CuAu-I AlGaAs2, germanium substituting for gallium, ordered alloy; DD-RSH-CAM (remark: not converged with the cell's size; a lower state may be missing; a charge may not be stable; this method missed its lab check); trap level E_t − E_v (1+/0): 1.75 eV; trap depth E_c − E_t (1+/0): 0.29 eV; trap level E_t − E_v (0/1−): 1.92 eV; trap depth E_c − E_t (0/1−): 0.12 eV
monoclinic HfO2 (P21/c), P on O's site, on the O site with 4 Hf neighbours at a mean 2.20 Å, net spin 1 μB at charge +4 and 0 μB at charge +3; r2SCAN (remark: it has rearranged away from the named sites; one charge is never the lowest (negative U); this method missed its lab check); trap level E_t − E_v (4+/3+): 1.03 eV; trap depth E_c − E_t (4+/3+): 3.55 eV
in-layer Si interstitial defect in free-standing ML 2H-MoS2; rev-vdW-DF2 (remark: the same atoms are lower as another defect; such values missed their lab check); trap level E_t − E_v (1+/0): 0.09 eV; trap depth E_c − E_t (1+/0): 1.64 eV; vacuum-referenced (+1/0) charge transition level: -6.07 eV; trap level E_t − E_v (0/1−): 1.70 eV; trap depth E_c − E_t (0/1−): 0.03 eV; vacuum-referenced (0/-1) charge transition level: -4.46 eV
4H-carborundum, boron substituting for silicon adjacent to a silicon vacancy defect, hh configuration (hexagonal Si site + hexagonal Si site), total magnetic moment 1 μB for q = 0 and 0 μB for q = -1; HSE06 (remark: the same atoms are lower as another defect; may be a broken-symmetry spin state; the spin is unsure); trap level E_t − E_v (0/1−): 1.03 eV; trap depth E_c − E_t (0/1−): 2.11 eV
N_O in amorphous In-Ga-Zn-O (In:Ga:Zn = 4:2:3), O site originally coordinated by Zn (1.90 Å) and two In (2.05 and 2.19 Å); r2SCAN (remark: a learned potential made the glass; not checked against measurements, and a related check on crystals missed; one site in one model; may include the glass's own relaxation); trap level E_t − E_v (1+/1−): 0.81 eV
GeSi3 (P-4m2, tetragonal), lithium substituting for germanium, ordered alloy; r2SCAN with HSE06 band edges (remark: a charge may not be stable; this method missed its lab check); trap level E_t − E_v (1−/2−): 0.80 eV; trap depth E_c − E_t (1−/2−): 0.13 eV
hexagonal La2O3 (P-3m1), Sc on La's site, in its lowest form at each charge; HSE06 (remark: not checked against measurements); trap level E_t − E_v (0/1−): 4.92 eV; pressure dependence of the (0/-1) level above E_V, d(E_T − E_V)/dP: 14 meV/GPa; pressure coefficient of E_C − ε(0/-1): -9 meV/GPa
HfZrO4 (Pc), interstitial H, an ordered alloy, in its lowest form at each charge; DD-r2SCAN (remark: not checked against measurements); trap level E_t − E_v (1+/1−): 4.39 eV; pressure dependence of the (+1/-1) level above E_V, d(E_T − E_V)/dP: 5 meV/GPa; pressure coefficient of E_C − ε(+1/-1): 9 meV/GPa
Zr_W with an adjacent S vacancy in freestanding single-layer 2H-WS2; dielectric-dependent range-separated hybrid r2SCAN (remark: such values missed their lab check); trap level E_t − E_v (0/1−): 1.16 eV; trap depth E_c − E_t (0/1−): 1.77 eV; vacuum-referenced (0/-1) charge transition level: -5.27 eV; trap level E_t − E_v (1−/2−): 2.13 eV; trap depth E_c − E_t (1−/2−): 0.80 eV; vacuum-referenced (-1/-2) charge transition level: -4.30 eV
zinc blende SiGe (F-43m, cubic), phosphorus substituting for germanium adjacent to oxygen in an interstitial position, ordered alloy, ground-state structure in each charge state; DD-r2SCAN (remark: not checked against measurements); trap level E_t − E_v (1+/1−): 0.89 eV; pressure dependence of the (+1/-1) level above E_V, d(E_T − E_V)/dP: -23 meV/GPa; pressure coefficient of E_C − ε(+1/-1): 7 meV/GPa
alpha-aluminum(III) oxide, calcium substituting for aluminum, total spin moment of 1 μB in the 0 charge state and 0 μB in the -1 charge state; HSE06; trap level E_t − E_v (0/1−): 0.99 eV; trap depth E_c − E_t (0/1−): 7.12 eV
rutile magnesium difluoride (P4_2/mnm, tetragonal), aluminum in an interstitial position; r2SCAN with HSE06 band edges (remark: a lower state may be missing; an unsure finite-size correction; the host's gap may be too narrow); trap level E_t − E_v (3+/1+): 6.46 eV; trap depth E_c − E_t (3+/1+): 3.01 eV
Te-substitutional Ag in freestanding ML 2H-MoTe2; r2SCAN+rVV10 (remark: such values missed their lab check); trap level E_t − E_v (1+/0): 0.26 eV; trap depth E_c − E_t (1+/0): 0.91 eV; vacuum-referenced (+1/0) charge transition level: -4.81 eV; trap level E_t − E_v (0/1−): 0.90 eV; trap depth E_c − E_t (0/1−): 0.28 eV; vacuum-referenced (0/-1) charge transition level: -4.18 eV
tungstia (P2_1/c, monoclinic), aluminum substituting for tungsten; HSE06 (remark: a charge may not be stable; the host's gap is unsure); trap level E_t − E_v (2+/1+): 1.26 eV; trap depth E_c − E_t (2+/1+): 1.84 eV; trap level E_t − E_v (1+/0): 1.41 eV; trap depth E_c − E_t (1+/0): 1.69 eV
zinc blende indium monophosphide (F-43m, cubic), silicon substituting for phosphorus, total spin moment of 1 μB in the 0 charge state and 0 μB in the -1 charge state; r2SCAN (remark: depends on the cell's size; this method missed its lab check); trap level E_t − E_v (0/1−): 0.11 eV; trap depth E_c − E_t (0/1−): 0.92 eV; vs expt.: InP (F-43m): defect level above the valence band = 31 meV (for Si, acceptor, approximate, deduced from luminescence), defect level above the valence band = 0.03 eV (for Si, acceptor)
α-AlF3 (R-3c), interstitial Cr; DD-RSH-CAM (remark: a lower state may be missing; less sure for a partly filled d or f shell; the host's gap may be too wide; this method missed its lab check); trap level E_t − E_v (2+/1+): 9.15 eV; trap depth E_c − E_t (2+/1+): 6.37 eV; trap level E_t − E_v (2−/3−): 14.96 eV; trap depth E_c − E_t (2−/3−): 0.56 eV
h-boron nitride (P6_3/mmc, hexagonal), cerium substituting for boron; r2SCAN+rVV10 with HSE06 band edges (remark: less sure for a partly filled d or f shell; the host's gap may be too narrow; not checked against measurements); trap level E_t − E_v (1+/0): 2.54 eV; trap depth E_c − E_t (1+/0): 2.97 eV; trap level E_t − E_v (0/1−): 4.63 eV; trap depth E_c − E_t (0/1−): 0.89 eV
In on W's site in free-standing monolayer 2H-WSe2; dielectric-dependent range-separated hybrid r2SCAN (remark: such values missed their lab check); trap level E_t − E_v (1−/2−): 2.32 eV; trap depth E_c − E_t (1−/2−): 0.26 eV; vacuum-referenced (-1/-2) charge transition level: -3.45 eV
alpha-quartz SiO2 (P3221), Tc on Si's site, in its lowest form at each charge; r2SCAN (remark: the spin is unsure; not checked against measurements); trap level E_t − E_v (1+/0): 2.82 eV; pressure dependence of the (+1/0) level above E_V, d(E_T − E_V)/dP: 43 meV/GPa; pressure coefficient of E_C − ε(+1/0): 50 meV/GPa
wurtzite gallium mononitride (P6_3mc, hexagonal), antisite gallium on the nitrogen sublattice, lowest-energy structure taken separately for each charge; r2SCAN (remark: not checked against measurements); trap level E_t − E_v (0/1−): 2.15 eV; pressure dependence of the (0/-1) level above E_V, d(E_T − E_V)/dP: 8 meV/GPa; pressure coefficient of E_C − ε(0/-1): 27 meV/GPa
diamond-cubic germanium (Fd-3m, cubic), substitutional rhenium impurity, total spin moment of 1 μB in the 0 charge state and 0 μB in the -1 charge state; HSE06; trap level E_t − E_v (0/1−): 0.12 eV; trap depth E_c − E_t (0/1−): 0.68 eV
elemental silicon-I, substitutional manganese impurity, total spin moment of 3 μB in the 0 charge state and 4 μB in the -1 charge state; r2SCAN (remark: may be a broken-symmetry spin state; this method missed its lab check); trap level E_t − E_v (0/1−): 0.52 eV; trap depth E_c − E_t (0/1−): 0.26 eV; vs expt.: Si (Fd-3m): defect level below the conduction band = 0.43 eV (for Mn, acceptor, substitutional Mn), defect level below the conduction band = 0.43 eV (for Mn, acceptor, 0/-, substitutional)
Al7ScN8 (Cm, monoclinic), rhenium substituting for scandium, ordered alloy; G₀W₀@r2SCAN + r2SCAN relaxation energies (remark: spin-orbit coupling matters here, and is left out; less sure for a partly filled d or f shell; the host's gap may be too narrow; not converged with the cell's size; not checked against measurements); trap level E_t − E_v (1+/0): 3.76 eV
H substitutional at the S site of freestanding single-layer 1T-PtS2; dielectric-dependent range-separated hybrid r2SCAN (remark: such values missed their lab check); trap level E_t − E_v (1+/0): 1.20 eV; trap depth E_c − E_t (1+/0): 1.96 eV; vacuum-referenced (+1/0) charge transition level: -6.07 eV; trap level E_t − E_v (0/1−): 2.03 eV; trap depth E_c − E_t (0/1−): 1.13 eV; vacuum-referenced (0/-1) charge transition level: -5.24 eV